Computed values

When β-brass (ZnCu) is calculated with GGA-PBEsol, the lattice constant a is 2.909 Å. Measurements on it find a = 2.946 Å (CsCl type).

We ran LAK on r²SCAN geometries on an O atom (bonded to 4 In at 2.08 to 2.25 Å) in non-crystalline In2O3 (melt-quench model no. 1, without defects) (remark: such values missed their lab check; a learned potential made the glass; the sign means little, as η is near 1) and found that its quadrupole coupling C_Q of ¹⁷O is 1.17 MHz.